Computed values

formula & space group & case & functional & Seebeck coefficient (1e+18 cm⁻³ doping, 600 K) [μV/K] & Seebeck coefficient (1e+19 cm⁻³ doping, 600 K) [μV/K] & Seebeck coefficient (1e+20 cm⁻³ doping, 600 K) [μV/K] & Seebeck coefficient (1e+21 cm⁻³ doping, 600 K) [μV/K] \\
\hline
HgMoO4 & C2/c & holes & r2SCAN + spin-orbit coupling & 730 & 532 & 336 & 153 \\